Q: What does SevenNet-l3i5 (machine-learned potential) give for SnAgCoMn [F-43m]?
A: The volume is 16 Å³ per atom.

Q: What does GW (G0W0 from PBE) give for ScAlN2 [R-3m]?
A: The computed band gap is 1.9 eV.

Task: estimate the GGA-PBE result for layered perovskite distrontium ruthenate [I4/mmm] (+2% [100] uniaxial strain).
Answer: density of states within about 0.2 eV of the Fermi level 0.506 states/eV per atom, spin polarisation near the Fermi level 7.97 %, largest spin moment on one atom 0.284 μB, energy relative to the unstrained cell 2.606 meV/atom and uniaxial stress, positive in tension 2.888 GPa

Task: estimate the GGA-PBEsol result for InBN2 [R3m].
Answer: hole mass (harmonic mean over directions) 0.341 m_e

Q: What does rev-vdW-DF2 give for ZnSn2CaO4 [P4mm]?
A: The formation energy is -1.8 eV per atom.

Task: estimate the GGA-PBE result for VTaC2 [R-3m].
Answer: volume 10 Å³ per atom

Q: What does GGA-PBEsol give for tantala (Ta2O5) [Pmmn]?
A: The lattice constant a is 3.845 Å, the lattice constant b is 13.02 Å, the lattice constant c is 3.867 Å, the density is 7.584 g/cm³, the mean distance to the nearest neighbour is 1.930 Å and the shortest distance from Ta to its first shell of neighbours is 1.903 Å.
When Ta2O5 (phase not stated) is measured, the density is 8.2 g/cm³ (given as specific gravity).

Task: estimate the GGA-PBE result for Co4LaC [P6/mmm].
Answer: volume 13 Å³ per atom

Q: What does PET-MAD-S 1.6 (machine-learned potential) give for ordered Cd0.5Hg0.5S [R3m] (+0.5% [11-20] uniaxial strain)?
A: The lowest optical phonon at the zone centre (negative if imaginary) is 26.08 cm⁻¹.

Q: What does PBE+D4 give for BiBa2 [I4/mmm]?
A: The density of states within about 0.2 eV of the Fermi level is 0.648 states/eV per atom.

Q: What does GGA-PBEsol give for Fe4ScCa [F-43m]?
A: The magnetic moment is 0.9 μB per atom.

Task: estimate the r2SCAN+D3(BJ) result for ordered In0.5Ga0.5S [P63mc] ((0001)-plane biaxial strain: -1.5%).
Answer: computed smallest direct gap 1.853 eV